[r2SCAN] NbPtZn (P63/mmc): mean Bader charge (Nb) = 1.11 e, mean Bader charge (Pt) = -1.33 e, mean Bader charge (Zn) = 0.22 e
[r2SCAN] Ca3Cu4Zn2 (C2/m): electrons per atom (filled shells, Cu 3d) = 9.9, band centre from the Fermi level (filled shells, Cu 3d) = -3.03 eV, electrons per atom (filled shells, Zn 3d) = 10, band centre from the Fermi level (filled shells, Zn 3d) = -7.43 eV
[r2SCAN] Sr2Ru5Ga9 (I4/mmm): mean Bader basin volume (Sr) = 16.2 Å³, mean Bader basin volume (Ru) = 19.2 Å³, mean Bader basin volume (Ga) = 15.1 Å³
[r2SCAN] Sr₄Zn₃Si₅ (P6̄m2): plasma frequency = 3.36 eV, rms Fermi velocity = 6.04 ×10⁵ m/s, resistivity times mean free path = 29.7 ×10⁻¹⁶ Ω m², lowest plasma frequency = 0.39 eV, highest plasma frequency = 4.10 eV, resistivity times mean free path along best axis = 20.1 ×10⁻¹⁶ Ω m²
[r2SCAN+rVV10] C₉H₁₃CuN₄S₄ (P1̄): field gradient Vzz (Cu) = -5.96 ×10²¹ V/m², field gradient's asymmetry (Cu) = 0.30, quadrupole coupling size (Cu) = 31.7 MHz, highest NQR line (Cu) = 16.1 MHz
[r2SCAN] Ba₂AmSnO₆ (Fm3̄m): site moments (Am) = 4.54 μB, site moments (O) = -0.03 μB
[r2SCAN+rVV10] BaScAu₂Sb₂ (P3̄m1): volume = 26 Å³/atom
[r2SCAN] Ti₂Co₄GaAl (P4/mmm): bulk modulus = 175 GPa
[r2SCAN] MgHfPd (P4/nmm): wavelength (dip in reflectance) = 680 nm, reflectance (dip in reflectance) = 51 %
[r2SCAN] TbCd (Pm3̄m): formation energy = -0.4 eV/atom
[r2SCAN] LaGaGe₂ (P3̄m1): permittivity at 633 nm (ε1) = -0.11, permittivity at 633 nm (ε2) = 18
[r2SCAN] Ba2Ru3O8 (C2/m): shear modulus = 31.0 GPa, Young's modulus = 85.6 GPa, Poisson ratio = 0.38, density = 6.03 g/cm³, hydrostatic bulk modulus = 114 GPa, universal anisotropy index = 2.7
[r2SCAN] SrIrGa₄ (Pmma): calculated band gap with spin-orbit coupling = 0.00 eV
[r2SCAN] Th2N2S (P-3m1): bulk over shear modulus = 1.97, longitudinal sound speed = 4.92 km/s, transverse sound speed = 2.71 km/s, mean sound speed = 3.02 km/s, Debye temperature = 334 K, minimum lattice thermal conductivity = 0.80 W/(m K)
[r2SCAN] NiPd₆Sb (C2/m): quadrupole coupling size (Sb) = 97.5 MHz, highest NQR line (Sb) = 29.3 MHz
[r2SCAN+rVV10 shifted to the HSE06 gap] CdIn₂Cl₂F₂ (C2/m): refractive index at 589 nm (at 51° from c) = 2.06, refractive index at 589 nm (at 32° from a) = 2.23, refractive index at 589 nm (along b) = 2.32